Simulation summary

ordered InAs0.75Sb0.25 [I-42m], neutral arsenic antisite on the antimony site (AsSb), supercell size: 32 atoms by HSE06 => calculated energy separation between the highest filled and lowest empty states 0.178 eV
Hg3STe2 (1 0 0) surface [Imm2], 4.5 Å slab by PBEsol => calculated band gap Eg 1.32 eV
Pt2Cu3 [P42/m], (110) surface, 8.2 Å film by HSE06 => electronic DOS in a window of about ±0.2 eV centered on the Fermi energy 0.391 states/eV per atom
In2ScYN4 [Cmmm], neutral oxygen in an interstitial position (O_{i}), 32-atom supercell, elemental reference states by PBEsol => defect formation energy 0.09 eV
Zr2Si [I4/mcm] by r2SCAN => electronic DOS in a window of about ±0.4 eV centered on the Fermi energy 0.498 states/eV per atom
AlGa2In4P7 [Cm], neutral aluminum antisite on the phosphorus site (AlP) (site 3 of 7), supercell size: 42 atoms by r²SCAN+rVV10 (remark: doubtful: the moment doesn't fit the electron count, so bands are partly filled on this k-mesh) => calculated largest energy gap near the Fermi level 1.123 eV, calculated energy separation between the highest filled and lowest empty states 0.000 eV
Hf3Ta3NbC7 [P1], neutral Hf vacancy (site 3 of 3), 28-atom cell by PBEsol (remark: doubtful: it relaxed to a cell whose proportions differ from the given one's by over 8%) => electronic DOS in a window of about ±0.4 eV centered on the Fermi energy 0.242 states/eV per atom
HfPt3La2Ge4 [C222], silicon-on-germanium substitution (SiGe) (site 1 of 3), 1 out of 12 by PBEsol => substitution energy -0.43 eV